Calculated properties

1. MgGaAlO4 [R3m, no. 160], -1.2% biaxial strain parallel to (11-20): DFT (PBEsol) electron effective mass m* 0.31 m_0